Calculated properties

* Sr8MgGa2 (C2/m): DFT (r2SCAN) site moments (Mg) 0.22 μB, site moments (Ga) 0.16 μB
* NdMnSbO (P4/nmm): DFT (r2SCAN) hole mass (in the ab plane) 0.36 m_e, hole mass (along c) 14 m_e
* C14H15BrO4S (P-1): r²SCAN + SOC valence spin splitting 0.00 meV, valence spin splitting coefficient α 0.00 eV Å, conduction spin splitting 0.00 meV, conduction spin splitting coefficient α 0.00 eV Å
* Y2TiS5 (Pnma): hybrid DFT (HSE06) theoretical band gap 1.70 eV
* Mg2Pd7Sb2 (Imm2): DFT (r2SCAN) absorption of a small sphere in water (400 to 700 nm) 24 μm²/μm³, absorption of a small sphere in water (700 to 1350 nm) 5.6 μm²/μm³
* Fr2AgCl7 (I4/mmm): r²SCAN+rVV10 electrons per atom (filled shells, Ag 4d) 9.3, band centre from the valence band top (filled shells, Ag 4d) -3.95 eV, electrons per atom (filled shells, Cl 3p) 5.4, band centre from the valence band top (filled shells, Cl 3p) -1.60 eV
* Sc2MgAl (Fm-3m): DFT (r2SCAN) mean Bader basin volume (Sc) 14.5 Å³, mean Bader basin volume (Mg) 10.3 Å³, mean Bader basin volume (Al) 43.8 Å³
* ZrZn2 (P63/mmc): DFT (r2SCAN) interband ε2 (3 eV) 10, interband ε2 (5 eV) 13